{"compound": "Sn2AgAs3", "space_group": "Cc", "method": "r2SCAN+rVV10", "formation energy [eV/atom]": -0.03}
{"compound": "ferric niobate", "space_group": "P2_12_12", "method": "r2SCAN+U", "site magnetic moment (max.) [μB]": 3.91, "magnetisation μ0M [T]": 0.00, "energy of the lowest non-ferromagnetic order relative to the ferromagnetic state [meV per magnetic atom]": -126}
{"compound": "TiHfN2", "space_group": "R-3m", "method": "GGA-PBEsol", "G-modulus [GPa]": 179, "Young modulus [GPa]": 444}
{"compound": "Zr2Al5Si", "space_group": "P-4m2", "method": "GGA-PBEsol", "resistivity of a square wire of width 8 nm at room temperature [μΩ-cm]": 47.0}
{"compound": "ThGa2BeN4", "space_group": "P3_121", "system": "(10-11) slab", "method": "r²SCAN", "remark": "may be polar", "surface energy [J/m^2]": 1.65}
{"compound": "CaRh2As2", "space_group": "I4/mmm", "method": "revTPSS", "volume per atom [A^3/atom]": 17.6}
{"compound": "TiSi39C40", "space_group": "Pm", "method": "DD-r2SCANH", "computed Eg [eV]": 3.30}
{"compound": "WNiB2O7", "space_group": "P1", "method": "r2SCAN+U", "compression modulus [GPa]": 219}
{"compound": "SiTeS", "space_group": "P2_1/c", "method": "HSE", "electron complexity factor (HSE06)": 4.3, "me* (HSE06, lightest direction) [m_0]": 0.47, "HSE06 electron effective mass along the heaviest direction [m_0]": 1.57, "minimum same-k energy spacing from the lowest conduction band to the next near the conduction band minimum in HSE06 [eV]": 0.00, "assured HSE06 conduction-band complexity factor": 4.3, "assured electron density-of-states effective mass (HSE06) [m_0]": 1.90}
{"compound": "Ni4Co3LiSi14", "space_group": "R3", "system": "(0001) slab, no spin", "method": "r²SCAN", "surface energy [J/m^2]": 1.24}
{"compound": "In2LiNaSe2S2", "space_group": "P-3m1", "method": "r2SCAN+rVV10", "computed Eg [eV]": 1.82}
{"compound": "Mg5Tl2Ga", "space_group": "I4/mcm", "system": "(112) surface", "method": "r²SCAN", "surface energy [J/m^2]": 0.61}
{"compound": "MoVSr2O6", "space_group": "P4/mmm", "method": "r²SCAN", "compression modulus [GPa]": 190}
{"compound": "HfSr2S4", "space_group": "Pbam", "method": "r2SCAN+rVV10", "theoretical density [g/cm^3]": 4.64, "cohesion energy [eV/atom]": 5.47}
{"compound": "Ti4HfN5", "space_group": "I4/m", "system": "spin-orbit: if heavy", "method": "Eliashberg theory (on r2SCAN's linear response, with PBEsol's spin-orbit correction)", "intrinsic coherence length ξ0 (r²SCAN, SOC-corrected where applicable) [nm]": 35, "spread of the SC gap Δ(k) over the FS (r2SCAN, incl. any SOC correction) [%]": 37, "λ⟨ω²⟩ (r2SCAN, with any SOC correction) [meV²]": 1231}
{"compound": "Lu2Ge2O7", "space_group": "C2/m", "system": "(20-1) surface", "method": "r²SCAN", "surface energy [J/m^2]": 1.14}